First-principles data

Au3La3Sb4 (I-43d), gold-site silver, site fraction 1/12 / DFT (PBEsol) / substitutional energy 0.56 eV
PdFeYSi2 (I-4m2), neutral palladium vacancy, pure-element reservoirs, 25-atom supercell / DFT (PBEsol) / formation enthalpy 1.94 eV
ordered Sn0.5Ge6.5C (Cm) / HISS / average DOS within approximately ±0.4 eV of the Fermi level 0.049 states/eV per atom
SnPb4S4Se (010) (Imm2), 11.8 Å thin film / DFT (r2SCAN) / E_vac − E_VBM 4.48 eV
SrO2 (Pnma) / AM05 (remark: doubtful: it includes the strain energy of another functional's geometry) / E_form -1.86 eV/atom; vs lab value: SrO2 (I4/mmm): formation enthalpy = -633.4 kJ/mol (298 K)
Zr2Zn3 (Cmcm), (001) surface, 4.2 Å film / r2SCAN+SOC / calculated energy gap 0.00 eV
Sn3Nb2Zr3 (P6_3/mcm), neutral tin self-interstitial, 32-atom simulation cell / DFT (r2SCAN) / average DOS within approximately ±0.4 eV of the Fermi level 0.530 states/eV per atom
Cr3Si-type PtNb3, niobium-site palladium, site fraction 1/24 / hybrid DFT (HSE06) / average DOS within approximately ±0.4 eV of the Fermi level 0.722 states/eV per atom
Pd5Se2 (C2/c), (001) surface, 10.9 Å film / hybrid DFT (HSE06) / calculated energy gap 0.00 eV
Al3Mg2B10 (P6/mmm), aluminum-site gallium (site 1 of 2), 8.33% Ga doping / DFT (PBEsol) / average DOS within approximately ±0.4 eV of the Fermi level 0.112 states/eV per atom
BiSb7S12 (Pm) / rev-vdW-DF2 / electron effective mass m* 0.49 m_e
Al4AuRh5Fe2 (I4/mmm) / DFT (PBEsol) / calculated density 9.552 g/cc / mean nearest-neighbour distance 2.556 Å / a-axis length 4.077 Å / cell length c 19.48 Å / average distance from Rh to its 8 nearest neighbors 2.590 Å / average distance from Au to its 8 nearest neighbors 2.691 Å